First-principles data

With r2SCAN meta-GGA, we obtain for KAgF2 [I4_1/amd, tetragonal] (metal: K, role: cathode) a mean voltage with K down to 1.5 V of 3.53 V, a capacity for K down to 1.5 V of 145 mAh/g and a change of volume with K down to 1.5 V of 38 %.